r2SCAN predicts that PuHgBi2O8 in Cmmm has a nearest neighbours (Pu–O) of 1.97 Å, a nearest neighbours (Hg–O) of 2.08 Å and a nearest neighbours (Bi–O) of 2.29 Å.
r2SCAN predicts that SrZn2In2 in I4/mmm has an energy of formation of -0.39 eV per atom.
r2SCAN+rVV10 gives MoO2F2 in Cmcm an elastic constant (C11) of 128 GPa, an elastic constant (C12) of 53.4 GPa, an elastic constant (C13) of 7.0 GPa, an elastic constant (C22) of 130 GPa, an elastic constant (C23) of 11.3 GPa and an elastic constant (C33) of 40.9 GPa.
r2SCAN gives La3O3Cl in R-3 a mean electron mass of 2.80 electron masses.
r2SCAN predicts that WCaBa2O6 in I4/m has a hole mass (in the ab plane) of 3.4 m_e and a hole mass (along c) of 2.6 m_e.
r2SCAN gives Sc2SrS3 in P-3m1 a plasma frequency of 3.17 eV, a rms Fermi velocity of 4.44 ×10⁵ m/s, a resistivity times mean free path of 24.6 ×10⁻¹⁶ Ω m², a lowest plasma frequency of 1.44 eV, a highest plasma frequency of 3.75 eV and a resistivity times mean free path along best axis of 17.9 ×10⁻¹⁶ Ω m².
r2SCAN predicts that SnAuPd6 in C2/m has a mean Bader charge (Pd) of -0.12 e, a mean Bader charge (Au) of -0.18 e and a mean Bader charge (Sn) of 0.91 e.
r2SCAN predicts that Cr3Sc2Si4 in P21/c has a plasma frequency of 1.26 eV, a rms Fermi velocity of 2.16 ×10⁵ m/s, a resistivity times mean free path of 73.6 ×10⁻¹⁶ Ω m², a lowest plasma frequency of 1.15 eV, a highest plasma frequency of 1.33 eV and a resistivity times mean free path along best axis of 66.1 ×10⁻¹⁶ Ω m².